First-principles data

copper (Fm-3m, no. 225), interstitial B-B pair, pair at 1.75 Å in a cell of 108 lattice sites, bridged by 2 host atoms, 6 Cu in the first shell of each B / r2SCAN / change in relaxation volume upon pair formation: -0.4 Å^3 / greatest distance moved by a host atom: 0.50 Å / net Bader charge of boron: -0.28 e / nearest B–Cu separation: 1.97 Å
aluminium (Fm-3m, no. 225), pair of substitutional Ti and P atoms on the Al sublattice, 108-site cell, d_pair = 4.66 Å, site-to-site distance 4.88 Å, 2 host neighbors in common / r2SCAN / change in relaxation volume upon pair formation: 0.8 Å^3 / greatest distance moved by a host atom: 0.04 Å / net Bader charge of titanium: 0.92 e / nearest Ti–Al separation: 2.79 Å / Ti off-site displacement: 0.03 Å / net Bader charge of phosphorus: -1.95 e
Ir (Fm-3m), C-O pair (interstitial C and O off-centre on a vacant Ir site), 108-site supercell, 1.30 Å apart, sharing no host neighbours, C beside 4 Ir, O beside 8 Ir / r2SCAN / change in relaxation volume upon pair formation: -6.2 Å^3 / greatest distance moved by a host atom: 0.07 Å / net Bader charge of carbon: 0.38 e / nearest C–Ir separation: 2.13 Å / net Bader charge of oxygen: -1.10 e / nearest O–Ir separation: 2.52 Å
molybdenum (Im-3m, no. 229), complex of two aluminum atoms replacing two molybdenum atoms, 108-site cell, d_pair = 4.46 Å, site-to-site distance 4.46 Å, 2 host neighbors in common / r2SCAN / change in relaxation volume upon pair formation: 0.0 Å^3 / greatest distance moved by a host atom: 0.06 Å / net Bader charge of aluminum: 1.04 e / nearest Al–Mo separation: 2.76 Å / Al off-site displacement: 0.00 Å
copper dialuminide (I4/mcm, no. 140), Ti_Al + O_i defect complex, θ phase structure, 96-site supercell, 2.05 Å apart, sharing no host neighbours, O beside 3 Al / r2SCAN / change in relaxation volume upon pair formation: 1.1 Å^3 / greatest distance moved by a host atom: 0.24 Å / net Bader charge of titanium: 1.35 e / nearest Ti–Cu separation: 2.60 Å / Ti off-site displacement: 0.11 Å / net Bader charge of oxygen: -1.74 e